HISS gives a regular Si-N bond near the interface of nitrided SiO2 on Si(001) (1.5 Å into the amorphous SiO2 from interface 1, total charge 0, reaction: Si-N + HF → Si-F + H-N) (remark: one path at one site in one model; may include a change elsewhere in the stack; not checked against measurements) an energy change of the reaction (products minus reactants) of -0.79 eV.